Simulation summary

Ru(10-15) with adsorbed CCCHCHCHCC / optB88-vdW//rev-vdW-DF2 (remark: the same calculation in rev-vdW-DF2 missed its lab check) / formation energy (against CH4(g) and H2(g)): 6.83 eV
oxygen vacancy (V_O) in low-density amorphous InGaZnO4 (ρ = 5.24 g/cm³), O site with 2 In + 2 Zn neighbours, averaged over 4 sites, EF = CBM, ½O2 reference / HSE06 hybrid DFT (remark: a learned potential made the glass; not checked against measurements) / formation energy (charge +2): 3.86 eV
BHOC(CF3)(CHC(CF3)(O))/Ir(211) / r2SCAN+rVV10//rev-vdW-DF2 (remark: the same calculation in rev-vdW-DF2 missed its lab check) / formation energy (against BH3(g), H2O(g), CH4(g), HF(g) and H2(g)): 5.62 eV
Mo(110) with adsorbed MoO(CH2CHCHCH2) / RPBE//rev-vdW-DF2 (remark: the same calculation in rev-vdW-DF2 missed its lab check; close to its periodic image, so may depend on the cell's size) / formation energy (against Mo(s), CH4(g), H2O(g) and H2(g)): 3.29 eV
RhO(cod) adsorbed on Rh(111), cod: 1,5-cyclooctadiene / r2SCAN+rVV10//rev-vdW-DF2 (remark: the same calculation in rev-vdW-DF2 missed its lab check; the slab's lower magnetic state isn't used) / formation energy (against Rh(s), CH4(g), H2O(g) and H2(g)): 7.76 eV
single H2O inserted into amorphous In-Ga-Zn oxide (4:1:1 cation ratio) as an intact molecule or an OH pair, at a site beside a void where it rests at charge 0 as two hydroxyls, with O bonded to Ga at 2.04 Å, In at 2.34 Å, In at 2.38 Å, and O bonded to In at 2.21 Å, In at 2.24 Å, In at 2.28 Å, Fermi level at the conduction band minimum, against water vapour / DD-PBE0 (remark: a learned potential made the glass; not checked against measurements, and a related check on crystals missed; without dispersion; one site in one model) / formation energy (charge 0): -0.99 eV
C substituting for Si close to the interface of SiO2 with the polar 4H-SiC surfaces, 3.2 Å into the 4H-SiC from interface 1, the Si face, (0001), of 4H-SiC against SiO2, at a site bonded to 4 C, Fermi level at the VBM of 4H-SiC, against graphite and Si / HISS (remark: one site in one model; not checked against measurements) / formation energy (charge +1): 4.54 eV / formation energy (charge 0): 4.51 eV / formation energy (charge -1): 8.27 eV